DFT results

Q: What does N12 give for LaMgNi2P2 (No. 164)?
A: The calculated energy gap is 0.00 eV.